DFT results

SrZnSb₂ (strontium zinc antimonide) [P4/nmm], Y on the Sr site (YSr), 1 in 8; GGA-PBEsol (remark: doubtful); mean density of states in a window of roughly ±0.4 eV centred on EF 0.185 states/eV per atom
NbMoSeTe₃ [P3m1], Ta on the Nb site (TaNb), 1 in 4; r²SCAN; mean density of states in a window of roughly ±0.4 eV centred on EF 0.331 states/eV per atom; DOS spin polarization near EF -17.24 %; net magnetic moment of the simulation cell (spin only) 3.302 μB; maximum spin magnetic moment on a single atom 0.596 μB
TiV₂N (titanium vanadium nitride) [P4/nmm]; SG4; mean density of states in a window of roughly ±0.4 eV centred on EF 0.803 states/eV per atom
Sr3Ru2O7 [Ccce]; GGA-PBEsol; mean density of states in a window of roughly ±0.4 eV centred on EF 0.437 states/eV per atom; DOS spin polarization near EF -24.64 %; maximum spin magnetic moment on a single atom 1.088 μB
Ta₃Si (tantalum silicide) [P1], Nb on the Ta site (NbTa) (4-fold site), 1 in 24; GGA-PBEsol (remark: doubtful: it relaxed to a cell whose proportions differ from the given one's by over 8%); mean density of states in a window of roughly ±0.4 eV centred on EF 0.674 states/eV per atom
PdTe [R-3m], neutral H interstitial, 28-atom cell; r²SCAN; mean density of states in a window of roughly ±0.4 eV centred on EF 0.482 states/eV per atom
Hf₅Te₄ (hafnium telluride) [I4/m], Mo on the Hf site (MoHf) (12-fold site), 10% Mo; HSE; mean density of states in a window of roughly ±0.4 eV centred on EF 0.381 states/eV per atom
Ag₃AsO₄ [P4̄3n], Ta on the As site (TaAs), 25% Ta; WC; mean density of states in a window of roughly ±0.4 eV centred on EF 0.314 states/eV per atom
Mg-Y-In compound MgYIn [P31m]; GGA-PBEsol; mean density of states in a window of roughly ±0.4 eV centred on EF 0.354 states/eV per atom
Sc₄InBiN₂ (scandium indium bismuth nitride) [P6̄m2], neutral Sc monovacancy (VSc) (site 1 of 2), 32-atom cell; GGA-PBEsol; mean density of states in a window of roughly ±0.4 eV centred on EF 0.484 states/eV per atom
Tl₅AgO₂S [P4/mmm]; r²SCAN; mean density of states in a window of roughly ±0.4 eV centred on EF 0.142 states/eV per atom
Pt₄Se₃S [Pm3̄m]; r²SCAN; mean density of states in a window of roughly ±0.4 eV centred on EF 0.474 states/eV per atom; polycrystalline shear modulus in the Voigt-Reuss-Hill approximation 39.08 GPa; VRH Young's modulus 107.8 GPa; VRH Poisson's ratio 0.380; longitudinal sound velocity vl (polycrystalline) 4.032 km s⁻¹; vt (polycrystal) 1.775 km s⁻¹
La-Ir-Au-Ga compound La₂IrAu₃Ga₄ [C222], Ag on the Au site (AgAu) (5-fold site), 1 in 9; GGA-PBEsol; mean density of states in a window of roughly ±0.4 eV centred on EF 0.579 states/eV per atom
IrCu2Al3 [P4/mmm]; BLYP; mean density of states in a window of roughly ±0.4 eV centred on EF 0.316 states/eV per atom
Fe-Co-Pt compound Fe₉Co₂Pt [P4/mmm], neutral Fe monovacancy (VFe) (next to 4 Co and 10 Fe), 24-atom cell; LDA; mean density of states in a window of roughly ±0.4 eV centred on EF 1.006 states/eV per atom; DOS spin polarization near EF -26.76 %; net magnetic moment of the simulation cell (spin only) 51.37 μB; maximum spin magnetic moment on a single atom 2.633 μB
Ir-Rh compound Ir₃Rh [P4/mmm], neutral Ir monovacancy (VIr) (next to 12 Ir), 32-atom cell; GGA-PBEsol; mean density of states in a window of roughly ±0.4 eV centred on EF 1.062 states/eV per atom